When a surface Cu atom (bonded to 9 Cu, and to C and Ru of the adsorbate; 0.1 Å above the adsorbate-free surface's top heavy atom; one of 2 alike) beside reacted tricarbonyl(1,3-cyclohexadiene)ruthenium (split into C8H8O2Ru (on Cu) and CO (on Cu)) on bare Cu(111) (coverage 1.14 per nm²) is calculated with r2SCAN+rVV10 (remark: other products may be lower), the Cu-Cu bond length (min) is 2.50 Å, the maximum Cu–Cu bond length is 2.59 Å, the copper–carbon bond distance to the adsorbate is 2.21 Å and the copper–ruthenium bond distance to the adsorbate is 2.66 Å.